Q: What does r²SCAN+rVV10 give for a surface Ti atom (bonded to 5 N, and to C of the adsorbate; 0.1 Å above the adsorbate-free surface's top heavy atom) beside the adsorbed product of the step GaMe3 → GaMe2* + Me* on clean TiN(100) surface (coverage 0.86 per nm²) (remark: the program warned about the relaxation's electronic state; the product may have lower forms)?
A: The length of the shortest titanium–nitrogen bond is 2.11 Å, the longest Ti-N bond distance is 2.29 Å and the Ti(surface)-C(adsorbate) bond distance is 2.15 Å.

Q: What does PBEsol ΔSCF on r²SCAN+rVV10 geometries give for a C atom (in a molecule with no bond to the surface; bonded to H and 2 N) of intact adsorbed imidazole on TMS-functionalized α-cristobalite SiO2(101) with 2.4 O-TMS and 2.4 OH per nm² (coverage 0.61 per nm²) (remark: its lab check passed, but had no case like this; one of several forms of this termination)?
A: The binding energy Eb of the carbon 1s level with respect to the vacuum level of the surface without adsorbates (calibrated to one measured line) is 291.12 eV.

Task: estimate the rev-vdW-DF2 result for the band of the bend of OH bonded to two Zr (the 2nd highest in wavenumber of 3 such; 4 modes per cell) at the reacting site before the step O-H* + HfCl4 → O-HfCl3* + HCl on hydroxylated monoclinic ZrO2(001), with 7.5 bridging OH per nm² (1.1 nm² cell) (remark: such values missed their lab check in r2SCAN+rVV10).
Answer: intensity-weighted band center in the harmonic approximation 669 cm-1

Task: estimate the PBEsol result for a Rh cluster with 6 atoms on θ-TaN(0001), the next N sites being fully occupied by NH (lowest form found, unreacted with the surface) (remark: the same calculation in r2SCAN+rVV10 missed its lab check; the intact adatom is only metastable; rests on an intact structure that is metastable against reacting with the surface; an idealized termination).
Answer: island binding energy per atom with respect to well-separated adatoms (> 0 if bound) 1.50 eV and ΔE for detaching one adatom to infinite separation on the surface 2.20 eV

Task: estimate the HSE06 result for potassium replacing aluminum in ordered AlSb0.125As0.875 (F-43m, No. 216) (an ordered alloy, on the 16e site with 4 As neighbours at a mean 2.48 Å).
Answer: nearest-neighbor K-As distance (charge state 0) 2.90 Å, potassium displacement from the lattice site in the 0 charge state 0.90 Å, nearest-neighbor K-As distance (charge state -1) 2.84 Å, potassium displacement from the lattice site in the -1 charge state 0.63 Å, nearest-neighbor K-As distance (charge state -2) 2.93 Å and potassium displacement from the lattice site in the -2 charge state 0.69 Å

Task: estimate the HSE06 on r²SCAN geometries result for an In atom (bonded to 6 O; 3.60 Å from the defect) at an O vacancy (charge +2; the missing O was bonded to 2 In and 2 Ga; nearest metals Ga at 2.2 Å, Ga at 2.3 Å, In at 2.3 Å, In at 2.4 Å and Ga at 3.6 Å) in amorphous In-Ga-O with In:Ga = 3:1 (remark: such values missed their lab check, which had only other elements; a learned potential made the glass).
Answer: ¹¹⁵In C_Q 111 MHz

Q: What does DD-RSH-CAM give for a chromium interstitial in MgO (magnesium oxide) (Fm-3m, No. 225) (remark: the guest may have taken a host atom's site)?
A: The nearest-neighbor Cr-O distance (charge state +4) is 1.78 Å.

Q: What does r2SCAN give for an O atom (bonded to 1 In, 1 Ga and 2 Zn; 3.15 Å from the defect) at an O vacancy with one H 3.4 Å away (charge -1; as H on metal; the missing O was bonded to 2 In, 1 Ga and 1 Zn; the metals nearest to the vacant site are In at 1.9 Å, In at 1.9 Å, In at 2.5 Å, Zn at 2.5 Å and Ga at 3.3 Å) in In-Ga-Zn oxide (amorphous, 3:1:1 metal atomic ratio) (remark: such values missed their lab check; a learned potential made the glass; metals trap two of the electrons, and in HSE06 such forms are almost never as stable as charge +1)?
A: The C_Q (e²qQ/h) of ¹⁷O is 2.46 MHz and the ηQ is 0.27.

Q: What does r²SCAN+rVV10 give for bromine replacing arsenic in ordered AlSb0.5As0.5 (P-4m2, No. 115) (an ordered alloy)?
A: The unpaired-spin count for q = +2 is 0.0, the unpaired-spin count for q = +1 is 1 and the local magnetic moment on the Br atom in charge state +1, within its PAW sphere is 0.01 Bohr magnetons.

Q: What does LDA give for cobalt substituted for silicon at the (011) twin boundary in MnP-structured NiSi (3.01 solute atoms per nm²) (remark: the solute's site lies off the boundary plane)?
A: The Co solute magnetic moment is 1.52 Bohr magnetons.

Task: estimate the ωB97M-V/SMD//B3LYP-D4 result for the second intermediate in the aqueous cleavage of the Si-O bond of SiF3-OSi(OH)3 (a cluster model of SiO2) by H3PO4 (no further explicit waters, etchant at 1 mol/L, associative path; at this point: adduct).
Answer: Wiberg bond order between the central Si and the leaving O 0.34, intrinsic atomic orbital partial charge on the central silicon atom 2.08 e and charge of the departing O atom in the intrinsic atomic orbital basis -0.83 e

Task: estimate the RPBE//rev-vdW-DF2 result for the iridium (100) surface with adsorbed C2H4 (1.19 nm² cell).
Answer: mean adsorption energy per adsorbate at 0.8 per nm² (negative values mean binding) -0.92 eV, mean adsorption energy per adsorbate at 1.7 per nm² (negative values mean binding) -0.90 eV, mean adsorption energy per adsorbate at 2.5 per nm² (negative values mean binding) -0.87 eV, mean adsorption energy per adsorbate at 3.4 per nm² (negative values mean binding) -0.83 eV, mean adsorption energy per adsorbate at 4.2 per nm² (negative values mean binding) -0.79 eV and mean adsorption energy per adsorbate at 5.0 per nm² (negative values mean binding) -0.66 eV

Q: What does r²SCAN ΔSCF on r²SCAN+rVV10 geometries give for a Si atom (in H8NSi3; bonded to 2 H and N, and to O of the surface; Si-N 1.80 Å, Si-surface O 1.60 Å) of reacted trisilylamine (split into H8NSi3 (on O and Zn) and H (on Zn)) on hydroxylated w-ZnO(0001) with a bridging OH coverage of 5.6 nm⁻² (coverage 0.92 per nm²) (remark: not checked against measurements; the slab has an unscreened polarization field; other products may be lower)?
A: The Si 2p3/2 core-level shift with respect to gaseous SiH3(NSi2H6) (its Si bound to 3 H and N) is -2.69 eV, the initial-state part of the Si 2p3/2 binding-energy shift relative to Si bonded to 3 H and N in gas-phase SiH3(NSi2H6) is -1.42 eV and the Si 2p3/2 core-level shift, final-state (screening) term, referenced to Si bound to 3 H and N in gaseous SiH3(NSi2H6) is -1.27 eV.

Q: What does r2SCAN give for an In atom (bonded to 5 O; 3.75 Å from the defect) at an O vacancy holding two H (charge +2; as one H on metal and a hydroxyl; the missing O was bonded to 3 In and 1 Ga; nearest metals In at 2.1 Å, In at 2.2 Å, Ga at 2.4 Å, In at 2.4 Å and Ga at 3.7 Å) in In-Ga-Zn oxide (amorphous, 3:2:1 metal atomic ratio) (remark: such values missed their lab check, which had only other elements; a learned potential made the glass)?
A: The ¹¹⁵In C_Q is 231 MHz and the ηQ is 0.76.

Q: What does ωB97M-V/SMD//B3LYP-D4 with no outer waters and a literature proton hydration energy give for the aqueous-phase deprotonation [Co(C3H3O4)(H2O)5]²⁺ → [Co(C3H2O4)(H2O)4]⁺ + H⁺ + H2O (ligand, in any protonation state: malonate) (remark: this method missed its lab check; the method's mean absolute error on like measurements is 4.1 log units)?
A: The pKa value at 25 °C is -7.8 and the standard Gibbs free energy of reaction at 25 °C is -44.7 kJ/mol.

Q: What does PBEsol on r²SCAN geometries give for Au substituting for Ru in amorphous Ru50Zr50 (mean over sites) (remark: not checked against measurements; a learned potential made the glass; sites were chosen for an easy hop of the host's atom)?
A: The Eb(solute–V_Ru), neighbouring pair, positive for attraction is 0.05 eV and the vacancy exchange barrier with a neighboring Ru vacancy is 0.85 eV.